Computed values

r2SCAN+rVV10, from the Fermi surface gives Re₂Cu₈Al₅ in I4/mmm, tetragonal a ⟨ħω_p⟩ of 4.98 eV.

DD-r2SCANH with spin-orbit coupling gives defect chalcopyrite HgGa2Se4 in I-4 a calculated band-gap energy of 1.98 eV. As measured, it has a band gap of 1.95 eV (300 K, unpolarized, optical absorption).

r²SCAN predicts that LiZnI₅ in C2, monoclinic has a net magnetization of 0.00 μB per atom.

HSE gives Cs₂CaGeF₆ in Fm3̄m, cubic an electronic contribution to the dielectric constant of 2.48, a lowest zone-centre optical mode frequency of 68 cm-1 and a max. Gamma-point phonon frequency (incl. LO/TO splitting) of 423 cm-1.

r²SCAN predicts that Sr3RuRh5P6 in C2 has a net magnetization of 0.00 μB per atom.

r2SCAN+rVV10 gives La₃Ge₃I₂ in C2/m, monoclinic a net magnetization of 0.00 μB per atom.

HSE predicts that KI₂Cl in P2/m, monoclinic has a calculated Eg (direct) of 2.05 eV.

a calculation of effective masses (r2SCAN on HSE06's structure, without spin-orbit coupling) gives NaTlO in R3̄m, rhombohedral a hole effective mass in the lightest direction of 1.74 m_e, an effective hole mass mh* along the direction of largest mass of 2.45 m_e, a vertical energy spacing from the valence band edge to the next band below of 0.79 eV, a minimum energy separation to the next conduction band for states near the CBM of 3.26 eV, a minimum splitting between the top two valence bands near the VBM of 0.47 eV and a larger of the average electron and hole effective masses in r2SCAN of 2.16 m_e.